DFT results

With r2SCAN ΔSCF on r2SCAN+rVV10 geometries, we obtain for a surface Ti atom (bonded to 5 O, and to N of the adsorbate; 1.5 Å below the adsorbate-free surface's top heavy atom) beside the adsorbed product of the step O-H* + O-Ti(NMe2)3* → (O)2Ti(NMe2)2* + HNMe2 (earlier: Ti(NMe2)4 binds at O-H and loses NMe2 as HNMe2) on hydroxylated anatase TiO2(001), with 4.7 terminal OH per nm² (coverage 0.78 per nm²) (remark: its lab check passed, but had no case like this; the real surface's full reconstruction is left out; the product may have lower forms; less sure, as electrons probably drifted into a level that the hole pulls down; less sure for a transition metal in a compound) a Ti 2p3/2 core-level shift with respect to the substrate line of -0.43 eV and a Ti 2p3/2 final-state shift vs. the substrate line of -0.06 eV.
Calculations on a surface Ti atom (bonded to 5 N, and to O of the adsorbate; 0.1 Å below the adsorbate-free surface's top heavy atom; one of 2 alike) beside reacted hexafluoroacetylacetone (enol) (split into C5H2F5O2 (on Ti) and F (on Ti)) on bare TiN (100) substrate (adsorbed at an areal density of 0.86/nm²) with RPBE ΔSCF on r2SCAN+rVV10 geometries (remark: its lab check passed, but had no case like this; other products may be lower) yield a Ti 2p3/2 core-level shift with respect to the substrate line of 0.14 eV.
With RPBE ΔSCF on r2SCAN+rVV10 geometries, we obtain for a surface Ti atom (bonded to 8 Si, and to Cl and Hf of the adsorbate; level with the adsorbate-free surface's top heavy atom; one of 2 alike) beside intact adsorbed HfCl4 on bare C54-TiSi2(001) (coverage 0.64 per nm²) (remark: its lab check passed, but had no case like this; the thin slab distorts; the surface is metastable, as it has a lower form; partly dissociated, with a bond stretched by over 18%) a Ti 2p3/2 core-level shift with respect to the substrate line of 0.55 eV.